| Formula | Space group | Case | Theory | Remark | Result | experiment |
|---|---|---|---|---|---|---|
| gold tantalum tungsten telluride (AuTaWTe5) | Pm, monoclinic | - | r2SCAN+rVV10 | - | formation energy -0.16 eV per atom | - |
| K2NiC25N(PF6)F4 | P1 | - | r2SCAN+rVV10 | - | formation energy -0.92 eV per atom | - |
| Na2VO(SO4)2 | Cc | - | r2SCAN+U+rVV10 | the magnetic order is undecided | largest atomic moment 0.71 μB; magnetisation 0.00 T; lead of parallel spins over the best other order 0.0 meV per magnetic atom | - |
| MgBe3TiB3P3O18 | P31c, trigonal | - | HSE06 | - | calculated least direct gap 4.43 eV; density 2.79 g/cm³; energy above competing phases 73 meV/atom | - |
| Y2Cu5Bi intermetallic | Pmm2, orthorhombic | - | r2SCAN | - | volume 18.7 Å³ per atom | - |
| CaCO3 (calcium carbonate) | C2/c, monoclinic | - | an optimally tuned hybrid | - | calculated band gap 9.58 eV | - |
| Ra3Fe4O9 | Im-3 | - | r2SCAN+U | - | density 5.78 g/cm³; energy above competing phases 56 meV/atom | - |
| BiB4N4 | P-3, trigonal | - | vdW-DF3-opt2 | - | formation energy -1.20 eV per atom | - |
| MnZrGeN3 | Pc, monoclinic | - | r2SCAN | - | density 6.00 g/cm³; energy above competing phases 109 meV/atom; cohesive energy 5.37 eV/atom; states at Fermi level 0.11 per eV per atom | - |
| platinum zirconium selenide (Pt2ZrSe4) | P-1, triclinic | - | a learned potential, on a structure that the potential relaxed and DFT didn't | - | volume by a learned potential, on a structure that it relaxed and DFT didn't 22.62 Å³ per atom; formation energy by a learned potential, on a structure that it relaxed and DFT didn't -0.690 eV per atom; energy above rivals by a learned potential, on a structure that it relaxed and DFT didn't 175 meV per atom | - |
| NbV3Cr4Al4 intermetallic | P-3m1, trigonal | (0001) facet | PBEsol | - | surface energy 2.46 J/m² | - |
| BaCuO2 | P42/mmc | - | r2SCAN+U | - | volume 15.1 Å³ per atom | - |
| titanium niobium antimonide (Ti3Nb2Sb) | P-3c1, trigonal | compare: mixture | BEEF-vdW | - | formation energy in BEEF-vdW -0.242 eV per atom; spread of the formation energy over BEEF-vdW's ensemble 0.093 eV per atom; spread of the energy above the mixture of its competing phases 9 meV per atom; share of the ensemble in which it lies below the mixture of its competing phases 84 % | - |
| tungsten silicide (W5Si2) | I4/mmm, tetragonal | - | r2SCAN | - | volume 14.8 Å³ per atom | - |
| MnTh2N3 | Immm | (015) surface | PBEsol | - | work function 2.52 eV | - |
| gold chromium fluoride (AuCrF7) | P-1, triclinic | - | r2SCAN+U+rVV10 | - | formation energy -1.95 eV per atom | - |
| monoclinic copper(II) fluoride | P2_1/c, monoclinic | - | r2SCAN | - | formation energy -1.84 eV per atom | formation enthalpy -542.7 kJ/mol (298 K) |
| tantalum telluride (Ta3Te5) | C2/m, monoclinic | - | r2SCAN+rVV10 | - | formation energy -0.41 eV per atom | - |
| manganese iron tungsten oxide (Mn2FeWO6) | P1, triclinic | - | r2SCAN+U | - | density 6.49 g/cm³; energy above competing phases 28 meV/atom | - |
| PrCoGa2 intermetallic | Cmmm, orthorhombic | - | r2SCAN | - | bulk modulus 89 GPa | - |
| Mn2GeTaSe6 | P3, trigonal | - | r2SCAN+rVV10 | - | volume 22.7 Å³ per atom | - |
| titanium molybdenum sulfide (TiMo6S8) | R-3, rhombohedral | - | PBEsol | the magnetic order is undecided | net magnetic moment 0.03 μB per atom | - |
| strontium yttrium manganese oxide (Sr2YMnO5) | P2_1/m, monoclinic | - | r2SCAN+U | - | formation energy -3.03 eV per atom | - |
| molybdenum gallium silicide (MoGa2Si) | P4/nmm, tetragonal | - | r2SCAN | - | density 7.17 g/cm³; energy above competing phases 188 meV/atom; cohesive energy 4.09 eV/atom; states at Fermi level 0.40 per eV per atom | - |
| SrZr(BO3)2 | R-3c, rhombohedral | - | DD-r2SCANH with spin-orbit coupling | - | calculated band gap 8.37 eV | - |
| Ba4Ti3V(BO3)8 | R-3c | - | r2SCAN+rVV10 | - | density 4.27 g/cm³; energy above competing phases 22 meV/atom; cohesive energy 6.72 eV/atom | - |
| yttrium cobalt silicide (Y4CoSi2) | Pm, monoclinic | - | r2SCAN | - | largest atomic moment 1.33 μB; magnetisation 0.00 T; size of the spin polarisation at Fermi level 0.00 %; lead of parallel spins over the best other order -69 meV per magnetic atom | - |
| Ba2MgTeO6 | Fm-3m | start: r²SCAN | GW (G0W0@r2SCAN) | - | calculated band gap 4.74 eV | - |
| cadmium chromium sulfide (Cd3Cr9S16) | Cmc2_1, orthorhombic | - | r2SCAN | - | formation energy -0.99 eV per atom | - |
| PbNiO3 (lead nickelate) | Fd-3m, cubic | (110) facet | r2SCAN | perhaps lowered by a distortion | surface energy 0.40 J/m² | - |
| magnesium cadmium silicide (MgCdSi) | P2_1/m, monoclinic | - | r2SCAN | - | net magnetic moment 0.00 μB per atom | - |
| Co2Mo2Te2O13 | P1, triclinic | - | r2SCAN+U+rVV10 | - | density 4.33 g/cm³; energy above competing phases 212 meV/atom | - |